Simulation summary

Formula  Functional  Result
ZnTe doped to 10^20.15 cm⁻³ with arsenic, grown at 1000 °C in 10^−1 bar of hydrogen with the anion chemical potential a fraction 0.2 of the way from the anion-poor to the anion-rich limit, and subsequently annealed at 450 °C  VASP (PBEsol)  log₁₀ of the valence-band hole concentration in cm⁻³ 20.15; solid solubility as log10(atoms/cm³) 20.49; chemical potential excess over saturation -0.212 eV
WS2 with Ta impurities at 10^17 cm⁻³, grown at 900 °C under conditions corresponding to 0 on a scale from anion-poor (0) to anion-rich (1)  Ours   (r2SCAN)  log₁₀ of the valence-band hole concentration in cm⁻³ 16.80; E_A − E_V 0.110 eV; chemical potential excess over saturation -1.49 eV